Calculated properties

When the bond scission of adsorbed CH$_3$O that gives CH$_3$* and O* on rhodium (100) is calculated with harmonic transition-state theory on optB88-vdW//rev-vdW-DF2 (remark: the same calculation in rev-vdW-DF2 missed its lab check on barriers), the log₁₀ of the forward rate constant k$_f$ (s⁻¹) at 200 °C is -1.7, the log₁₀ of the forward rate constant k$_f$ (s⁻¹) at 300 °C is 1.0, the log₁₀ of the forward rate constant k$_f$ (s⁻¹) at 400 °C is 2.9 and the 300 °C reverse rate constant per site at unit coverages, log10(k/s⁻¹) is -1.2.

When HI* → H* + I* on CO-precovered Ir(111) (7.8 CO/nm²) (lateral cell area: 1.03 nm²) is calculated with harmonic transition-state theory on rev-vdW-DF2 (remark: this method missed its lab check on clean surfaces' barriers; the layer rearranges into a higher form than its reference, and a lower one may exist; an adsorbed state may be short-lived; the saddle is mainly another motion than the bond's breaking), the log₁₀ of the forward rate constant k$_f$ (s⁻¹) at 200 °C is 12.2, the log₁₀ of the forward rate constant k$_f$ (s⁻¹) at 300 °C is 12.3 and the log₁₀ of the forward rate constant k$_f$ (s⁻¹) at 400 °C is 12.3.

We ran harmonic transition-state theory on RPBE//rev-vdW-DF2 on the reaction CH$_3$OH* + O* → CH$_3$O* + OH* on Ru(0001) precovered with 9.8 O per nm² (lateral cell area: 1.02 nm²) and found that its log10 of the forward rate constant in site⁻¹ s⁻¹ at 200 °C and unit coverages is 8.7, its log10 of the forward rate constant in site⁻¹ s⁻¹ at 300 °C and unit coverages is 9.4, its log10 of the forward rate constant in site⁻¹ s⁻¹ at 400 °C and unit coverages is 9.9 and its 300 °C reverse rate constant per site at unit coverages, log10(k/s⁻¹) is 11.7.

When MoO$_2$Cl$_2$(ads) → MoO$_2$Cl(ads) + Cl(ads) on Mo(110) at a C$_2$H$_5$ precoverage of 3.6 nm⁻² (lateral cell area: 1.12 nm²) is calculated with harmonic transition-state theory on rev-vdW-DF2 (remark: this method missed its lab check on clean surfaces' barriers; the layer rearranges into a higher form than its reference, and a lower one may exist; it may split as it lands; no saddle, and the path may rise further; may be too fast, as any rise to the separated fragments isn't counted), the log₁₀ of the forward rate constant k$_f$ (s⁻¹) at 200 °C is 9.9, the log₁₀ of the forward rate constant k$_f$ (s⁻¹) at 300 °C is 10.5 and the log₁₀ of the forward rate constant k$_f$ (s⁻¹) at 400 °C is 10.8.

We ran harmonic transition-state theory on RPBE//rev-vdW-DF2 on the reaction Hacac* → acac* + H* on Al/Cu-terminated θ-CuAl2(101) (Hacac: acetylacetone (enol), acac: acetylacetonate) (remark: the reactant is unbound in this method, so this means little) and found that its log₁₀ of the forward rate constant k$_f$ (s⁻¹) at 200 °C is 13.0, its log₁₀ of the forward rate constant k$_f$ (s⁻¹) at 300 °C is 13.1 and its log₁₀ of the forward rate constant k$_f$ (s⁻¹) at 400 °C is 13.1.